Computed values

Th6Mn23-type Co₂₃Hf₆ by DFT (r2SCAN) → shear modulus 93 GPa, Young's modulus of elasticity 238 GPa